{"compound": "thorium copper carbide (Th2CuC2)", "space_group": "I4/mmm", "method": "r2SCAN", "Drude plasma energy ħΩ_p [eV]": 3.68, "rms Fermi velocity ⟨v_F²⟩^(1/2) [×10⁵ m/s]": 4.34, "resistivity–mean free path product (ρλ) [×10⁻¹⁶ Ω m²]": 18.1, "ω_p,min [eV]": 3.42, "Drude plasma energy (maximum over directions) [eV]": 3.80, "resistivity × MFP along the best axis [×10⁻¹⁶ Ω m²]": 17.7}
{"compound": "Cm(IO3)3", "space_group": "P21/c", "method": "r2SCAN", "average QTAIM charge on Cm [e]": 2.30, "average net Bader charge per I atom [e]": 2.70, "average net Bader charge per O atom [e]": -1.16}
{"compound": "Na2CrV2Se6", "space_group": "C2/m", "method": "r2SCAN", "cell volume per atom [Å^3/atom]": 22.0}
{"compound": "YIr4In", "space_group": "F-43m", "method": "r2SCAN", "volume-normalized absorption cross section of a small nanosphere in water (400–700 nm) [μm²/μm³]": 13, "volume-normalized absorption cross section of a small nanosphere in water (700–1350 nm) [μm²/μm³]": 3.8}
{"compound": "yttrium manganese nickel germanide (YMnNiGe2)", "space_group": "I-4m2", "method": "r2SCAN", "net magnetization [T]": 0.56, "spin polarisation at the Fermi level [%]": 1}
{"compound": "Ca-Ni-In compound CaNiIn4", "space_group": "Cmcm", "method": "r2SCAN", "Ni–In nearest-neighbor distance [Å]": 2.56, "nearest-neighbour spacing d(In–In) [Å]": 2.95, "Ca–In nearest-neighbor distance [Å]": 3.28}
{"compound": "K2GeSe3", "space_group": "P-1", "method": "r²SCAN+rVV10", "electron DOS effective mass [m0]": 2.1, "effective density of states in the conduction band at room temperature [cm⁻³]": 7.6e+19, "energy separation between the two lowest conduction bands [eV]": 0.56, "hole effective mass [m0]": 2.6, "valence band DOS mass [m0]": 5.7, "VB effective density of states at room temperature [cm⁻³]": 3.4e+20}
{"compound": "Hf-Mn-Al compound HfMn4Al", "space_group": "F-43m", "method": "r2SCAN", "net magnetic moment μ [μB per atom]": 0.00}